Cd3HgSeTe3 (R3m), (11-20) surface, 6.8 Å film
functional: GGA-PBEsol
E_surf: 0.26 J/m2

Ga3CuLa (No. 107), V_Ga⁰ (5-fold site), 25-atom supercell
functional: r²SCAN
DOS within ~0.4 eV of EF: 0.371 states/eV per atom